DFT results

## Pd5Pt4Si4 (I4/m)
DFT-r2SCAN results
nearest-neighbour bond length d(Pt–Si): 2.41 angstrom
nearest-neighbour bond length d(Pd–Si): 2.50 angstrom

## Cs2Np2(PO4)F7 (P2_1/c)
r2SCAN shifted to the HSE06 gap results
photon energy hν at the 1 per micron onset of direct absorption: 3.54 eV
calculated offset of the absorption onset above the band gap: 0.07 eV
photon energy hν at the 10 per micron onset of direct absorption: 5.68 eV
coefficient of direct absorption for 589 nm light: 0.00 per μm
ideal solar cell efficiency η (thickness L = 0.5 μm, direct absorption): 0.9 %

## C14H10Br2CoN2S2 (P2/c)
DFT-HSE06 results
calculated Eg^dir: 3.90 eV

## NaMn(CO3)2 (P-1)
r2SCAN + spin-orbit coupling results
magnetic anisotropy energy density: 1.02 MJ/m³
MAE: 0.67 meV per magnetic atom

## RbK2PtO2 (Pnnm)
DFT-r2SCAN results
effective density of states for holes at T = 300 K: 6.7e+20 cm^-3
separation of the two highest valence bands in the VBM spin channel: 0.00 eV
ΔE to VB top of opposite spin: 0.26 eV

## LaZnGa2Al (I-4m2)
DFT-r2SCAN results
⟨V_Bader⟩(La): 23.1 Å3
⟨V_Bader⟩(Zn): 17.4 Å3
⟨V_Bader⟩(Ga): 23.3 Å3
⟨V_Bader⟩(Al): 12.3 Å3

## Sr2InSbSe5 (Cmc2_1)
r2SCAN+rVV10 results
average Bader charge of Sr: 1.53 e
average Bader charge of In: 1.09 e
average Bader charge of Sb: 1.02 e
average Bader charge of Se: -1.04 e

## C6H9CdCl2N3S (P-1)
r2SCAN+rVV10 shifted to the HSE06 gap results
long-wavelength index of refraction: 1.80
electronic dielectric constant: 3.23
n at 589 nm: 1.84
long-wavelength refractive-index anisotropy: 0.249
birefringence at a wavelength of 589 nm: 0.283
reciprocal dispersive power: 23

## divanadium phosphide (V2P) (P-62m)
DFT-r2SCAN results
interband imaginary permittivity ε″ at 3 eV: 17
interband imaginary permittivity ε″ at 5 eV: 7.1

## Nb2Ru5ZnB2 (P4/mbm)
DFT-r2SCAN results
average Bader charge of Nb: 1.39 e
average Bader charge of Ru: -0.49 e
average Bader charge of Zn: 0.20 e
average Bader charge of B: -0.26 e

## Y3Rh2 (I4/mcm)
DFT-r2SCAN results
nearest-neighbour bond length d(Y–Rh): 2.73 angstrom

## NaGeVSe3 (P2_1/m)
r2SCAN+rVV10 results
hole effective mass along the b axis: 0.41 m0
valence-band hole effective mass at an angle of 4° to c: 0.57 m0
effective mass of holes at 4° to the bc-plane normal: 3.4 m0

## BaZnSbF7 (P2_1/c)
DFT-r2SCAN results
nearest-neighbour bond length d(Zn–F): 1.92 angstrom
nearest-neighbour bond length d(Sb–F): 2.01 angstrom
nearest-neighbour bond length d(Ba–F): 2.65 angstrom

## BiSn2Cl7 (C2/c)
r2SCAN+rVV10 results
average Bader charge of Bi: 1.76 e
average Bader charge of Sn: 1.32 e
average Bader charge of Cl: -0.63 e

## EuTiSbO6 (P312)
DFT-r2SCAN results
magnetic moment: 0.67 Bohr magnetons per atom

## Eu3TaAs3O (Pnma)
r2SCAN+rVV10 results
average Bader charge of Eu: 1.45 e
average Bader charge of Ta: 1.66 e
average Bader charge of As: -1.57 e
average Bader charge of O: -1.32 e

## EuMo6S8 (R-3)
DFT-r2SCAN results
centre of gravity of the occupied S 3p states with respect to the Fermi energy: -3.79 eV

## C16H16BrNO5 (P2_1)
r2SCAN+rVV10 shifted to the HSE06 gap results
n (λ = 589 nm, E at 33° to c): 1.71
n (E ∥ b, λ = 589 nm): 1.78
refractive index n at 44° from [100] (λ = 589 nm): 1.88

## PuMoB4 (Pbam)
DFT-r2SCAN results
Pu-projected spin moment magnitude from a calculation with spin-orbit coupling: 4.08 μB
Mo-projected spin moment magnitude from a calculation with spin-orbit coupling: 0.15 μB

## Sr3InO (C2/m)
r2SCAN+rVV10 results
density of states at the Fermi energy: 0.44 per eV per atom

## KNpSnBr6 (P-31c)
r2SCAN+U results
magnetization: 0.13 T

## Ca2IrAl3 (R-3m)
DFT-r2SCAN results
unscreened free-electron (Drude) plasma energy: 4.64 eV
minimum unscreened plasma energy over polarizations: 4.35 eV
lowest bulk plasmon energy: 14.63 eV
plasmonic quality factor −ε1/ε2 at 633 nm: 0.71
solar absorptance of an opaque sample: 36 %
visible light transmittance of a 10 nm film: 38 %

## MgMnWO6 (P42nm)
r2SCAN+U results
Mn-projected spin moment magnitude from a calculation with spin-orbit coupling: 2.59 μB

## Sc4Au3Al (R-3m)
DFT-r2SCAN results
unscreened free-electron (Drude) plasma energy: 3.72 eV
minimum unscreened plasma energy over polarizations: 2.84 eV
lowest bulk plasmon energy: 12.58 eV
solar absorptance of an opaque sample: 46 %
visible light transmittance of a 10 nm film: 34 %
hyperbolic window width: 0.00 eV

## Ti8C4ON3 (R-3m)
DFT-r2SCAN results
occupation n_3d per Ti atom: 2.6
centre of gravity of the occupied Ti 3d states with respect to the Fermi energy: -3.82 eV
occupation n_2p per C atom: 3.4
centre of gravity of the occupied C 2p states with respect to the Fermi energy: -3.81 eV
occupation n_2p per O atom: 5.0
centre of gravity of the occupied O 2p states with respect to the Fermi energy: -6.74 eV

## Hf4Co2IrCu (R-3m)
DFT-r2SCAN results
maximum ρλ over the transport axes: 24.7 ×10⁻¹⁶ Ω m²
spin polarization P of the electric current: 67 %

## Ba2BiPuO6 (C2/m)
r2SCAN+U results
barium electric field gradient (Vzz): -7.70 ×10²¹ V/m²
η of the EFG at Ba: 0.64
unsigned quadrupole coupling constant (QCC) of Ba: 43.9 MHz
max. NQR freq. (Ba): 23.4 MHz
bismuth electric field gradient (Vzz): -1.85 ×10²¹ V/m²
η of the EFG at Bi: 0.10

## GdPSeS3 (P2_1/m)
DFT-HSE06 results
calculated Eg^dir: 2.68 eV

## BiU2N2 (I4/mmm)
DFT-r2SCAN results
Bi-projected spin moment magnitude from a calculation with spin-orbit coupling: 0.16 μB
U-projected spin moment magnitude from a calculation with spin-orbit coupling: 1.30 μB
net spin magnetisation including spin-orbit coupling: 3.01 μB per formula unit

## Au9ZnIn2 (P-1)
DFT-r2SCAN results
ΔHf: -0.10 eV per atom

## TiRuIr6 (P4/mmm)
DFT-r2SCAN results
Ti 3d contribution to N(EF) in states per eV per Ti atom: 0.63
Ru 4d contribution to N(EF) in states per eV per Ru atom: 1.61
Ir 5d contribution to N(EF) in states per eV per Ir atom: 0.61

## ZrAgAu2 (Pmmn)
DFT-r2SCAN results
hyperbolic window width: 0.00 eV
interband ε2 averaged over 800–2500 nm: 29